Simulation summary

compound	symmetry	system	theory	remark	result	experimental value
stannite-type copper cadmium tin selenide	-	-	HSE06	-	computed Eg (direct) 0.609 eV	band gap 0.94 eV (stannite, direct)
EuSiN2	P3m1	-	PBEsol	-	cell parameter a 3.187 angstrom; c-axis length 6.121 angstrom; density 6.417 g/cc; mean distance to the closest neighbouring atom 1.877 angstrom	-
GeSi4	R3m	(0001) in-plane biaxial strain of +1.5%, no out-of-plane cell relaxation	PBEsol	-	computed energy gap 0.41 eV	Si0.8Ge0.2 (alloy, amorphous): optical gap 1.62 eV (film, hydrogenated (a-Si1-xGex:H), glow discharge)
W3AlC2	P63/mmc	+1.5% biaxial strain in the (0001) plane	LDA	-	relative change in the (0001) interplanar spacing -1.361 %	-
Y2Sc3N5	R-3m	-	PBEsol	-	E_f -1.96 eV per atom	-
NiAs-type iron(II) selenide	-	(0001) in-plane biaxial strain of +1.5%, no out-of-plane cell relaxation	PBE	-	magnetization M 1.23 μ_B/atom	-
Ag2TaNbO6	R3	-	TPSS	-	mh* (harmonic average over directions) 1.734 m₀	-
HfZrSnSiO8	Pmmm	[010]–[100] shear strain: +4.5%	PBEsol	-	mean distance to the closest neighbouring atom 1.961 angstrom; distance from zirconium to the closest atom in its first coordination shell 2.038 angstrom; first-shell Zr bond distance (max.) 2.160 angstrom	-
Ta3Nb3C2N4	Pm	under biaxial strain of -1.5% in the (010) plane	PBE	-	computed energy gap 0.00 eV	-
gallium nitride (GaN)	-	-	PBE	-	static dielectric constant κ 10.9	static permittivity 8.9 (2H)
SiGe9	R3m	-	SevenNet-0 (machine-learned potential)	-	average volume per atom 23.3 Å^3/atom	-
BaCaHf2O6	P4/mmm	-	vdW-DF-cx	-	computed energy gap 3.52 eV	-
Pt2Cu3	I4/mmm	-	EAM (force field)	-	lowest Γ-point phonon frequency excluding acoustic modes (imaginary reported as negative) 82.28 cm⁻¹	-
MgCd6O7	C2/m	-	PBEsol	-	density 7.664 g/cc; mean distance to the closest neighbouring atom 2.279 angstrom; cell parameter a 14.33 angstrom; b-axis length 3.272 angstrom; c-axis length 8.075 angstrom; cell angle beta (conventional cell) 111.9 degrees	-
Mg2CdZnO4	P4mm	uniaxial [110] strain of +1.6%, laterally clamped	LDA	-	computed energy gap 0.61 eV	-
Ti3MoN2	Imm2	under biaxial strain of -2% in the (100) plane	PBEsol	doubtful: the average over energy may be far from the value at the Fermi level itself, and can even change the other way	mean density of states in a window of roughly ±0.2 eV centred on EF 0.653 states/eV per atom	-
Fe4TiMnO8	Imm2	-	PBE+U	-	highest spin moment of any atom 4.470 μB	-
KBiHf2O6	Amm2	-	PBEsol	-	electron effective mass m* 1.07 m₀	-
SnGe9	Imm2	uniaxial strain ∥ [001]: +0.8%	LDA	-	mean density of states in a window of roughly ±0.2 eV centred on EF 0.028 states/eV per atom; strain energy 0.407 meV per atom; axial stress under uniaxial loading (tensile positive) 0.675 GPa	-
KGe3P3	Pmc21	under biaxial strain of +1.2% in the (001) plane	r2SCAN	-	computed Eg (direct) 1.495 eV	-
CuNiSeTe	R3m	under 12 GPa pressure	r2SCAN	-	mean density of states in a window of roughly ±0.2 eV centred on EF 0.521 states/eV per atom; mean carrier speed at the Fermi energy 5.912 10⁵ m/s	-
Sb4SeTe5	Cm	under 2 GPa pressure	r2SCAN+D3(BJ)	-	average volume per atom 29.9 Å^3/atom	-
rhombohedral cesium germanium trichloride	R3m	under biaxial strain of -0.75% in the (0001) plane	GW (G0W0 from LDA)	-	computed Eg (direct) 3.632 eV	-
GeSi2	Imm2	under 1 GPa pressure	GFN1-xTB (tight binding)	-	average volume per atom 22.5 Å^3/atom	-